DFT-PBE gives the (010) surface of Ge2STe (Cm) (4.0 Å film) a calculated minimum vertical band gap of 1.283 eV. PET-MAD-S 1.6+D3(BJ) (machine-learned potential) predicts that a freestanding sheet of Hf3ZrSSe7 (Cm) (1 layer) has a heat of formation of -1.51 eV per atom. LAK predicts that LiAg (P4/mmm) has a calculated VBM–CBM gap of 0.00 eV. PBE+D3(BJ) predicts that Ta(Mo) (site 3 of 3) in WMo3S6Se2 (Cm) (1 in 6) has a substitution energy of -0.38 eV. DFT-PBEsol gives Cl substituting for P (site 1 of 2) in Mn6Ni16P7 (Fm-3m) (1 in 7) an electronic DOS in a window of about ±0.4 eV centered on the Fermi energy of 0.525 states/eV per atom, an electron spin polarization in an energy window around E_F of -15.98 %, a total spin moment m_s of the cell of 22.64 μB and a largest local spin magnetic moment μ_spin of 3.416 μB. DFT (r2SCAN) predicts that the (11-20) surface of hexagonal NiTe (9.9 Å film) has a surface energy γ of 0.54 J/m^2. DFT-PBEsol predicts that the (010) surface of MgCdZn2Te4 (Cm) (4.4 Å film) has a surface energy γ of 0.27 J/m^2. DFT (r2SCAN) gives neutral Vac(Al) (site 2 of 3) in InAlPAs (Pm) (24-atom cell) a calculated largest energy gap near the Fermi level of 0.865 eV and a calculated energy separation between the highest filled and lowest empty states of 0.000 eV. DFT (LDA) gives Re(Mo) (next to 6 Te) in MoSTe (P-3m1) (8.33% Re) a calculated energy separation between the highest filled and lowest empty states of 0.000 eV. PBE0@PBE predicts that the (0001) surface of alpha-Ga2O3 (R-3c) (4.5 Å film) has an EA of 2.93 eV. Experiment gives Ga2O3 (C2/m) an electron affinity of 4 eV (approximate). DFT-PBEsol predicts that the (11-20) surface of hexagonal ZnTe (P63mc) (8.5 Å film) has an EA of 3.22 eV. In the lab, ZnTe (cubic, F-43m) shows an electron affinity of 3.53 eV (298 K). PBE+D3 predicts that Si substituting for As in Na3AsSe3 (P213) (1 in 4) (remark: doubtful: it includes the strain energy of another functional's geometry) has a substitution energy of 0.13 eV. DFT-PBE predicts that a neutral Li vacancy in LiF (I4/mmm) (under +0.5% of biaxial strain in the (001) plane, 32-atom cell) has a mean outward displacement of first-shell atoms from the defect site of 0.100 Å and a maximum host-atom displacement of 0.102 Å. AM05 predicts that Li2TaNbS6 (R3) has a heat of formation of -1.11 eV per atom. SevenNet-l3i5 (machine-learned potential) gives Ba2ZrTiO6 (Fm-3m) a cell volume per atom of 14.2 Å^3/atom. DFT (LDA) gives the (11-20) surface of Mg2AsI (R3m) (8.8 Å film) an EA of 4.08 eV. PBE0@PBE predicts that In4Ga2P3As3 (Cm) has a calculated largest energy gap near the Fermi level of 1.647 eV and a calculated energy separation between the highest filled and lowest empty states of 1.647 eV. DFT-PBEsol gives the (11-20) surface of HfWCN (P3m1) (8.9 Å film) an avg. NN distance r_NN of 2.108 Å, a film thickness (nucleus to nucleus) of 7.582 Å and a shortest nearest-neighbor distance of 1.985 Å. DFT-PBE gives the (001) surface of GeSi3 (Cmcm) (3.9 Å film, hydrogen-capped) an EA of 2.95 eV. DFT-PBE predicts that the (11-20) surface of CoAuSi4 (R-3m) (5.9 Å film) has a surface energy γ of 1.06 J/m^2. DFT (LDA) predicts that a neutral Cu vacancy (next to 1 Br, 3 Cl and 1 Cu) in Cu2ClBr (P213) (32-atom cell) has a mean outward displacement of first-shell atoms from the defect site of 0.108 Å and a maximum host-atom displacement of 0.257 Å. DFT-PBEsol predicts that neutral Vac(Tl) in TlAlPAs (P3m1) (36-atom cell, from the pure elements) (remark: doubtful) has a defect formation enthalpy ΔH_f of 0.88 eV. DFT-PBE gives Na substituting for Hf (next to 6 Hf, 2 Nb and 4 Sc) in ScHf2Nb (Pmm2) (6.25% Na) an a of 3.126 Å, a b lattice parameter of 4.982 Å, a lattice parameter c of 5.551 Å, an average of the 12 shortest interatomic distances from the doping site of 3.158 Å and a relative change in volume per atom of 0.251 %. DFT-PBEsol predicts that the (100) surface of CaLi2 (I4/mmm) (5.7 Å film) has a work function Φ of 2.94 eV. DFT-PBEsol gives Ga2AlNAs2 (I-4m2) a heat of formation of -0.19 eV per atom. DFT (r2SCAN) gives YGaO3 (R3c) a harmonic average of the effective mass of holes over crystal directions of 2.721 m0. DFT-PBE gives Sn2SiGe3 (P3m1) an electronic DOS in a window of about ±0.4 eV centered on the Fermi energy of 0.087 states/eV per atom. revPBE gives the (100) surface of MgSiO3 (C2/m) (18.8 Å film) a calculated minimum vertical band gap of 4.674 eV. Experimentally, bulk MgSiO3 (enstatite, Pbca) has a band gap of 8.8 eV (300 K, normal-incidence specular reflectance). WC gives a (110)-cut slab of AuGaAl (about 11 Å thick, with Sn for the outermost Al) a work function Φ of 4.37 eV. PET-OMAD-S (machine-learned potential) predicts that neutral Zn(Mg) (site 2 of 2) in MgCdZnTe3 (P3m1) (48-atom cell, from the pure elements) has a defect formation enthalpy ΔH_f of 0.90 eV. PBE+D3(BJ) gives neutral Mg(Ag) in Mg2AgZn (Fm-3m) (32-atom cell) an electronic DOS in a window of about ±0.4 eV centered on the Fermi energy of 0.304 states/eV per atom. hybrid DFT (HSE06) predicts that the (010) surface of TiO2 (Pnma) (3.8 Å film) has an EA of 3.69 eV. Experimentally, TiO2 (rutile, P42/mnm) has an electron affinity of 3.9 eV (approximate).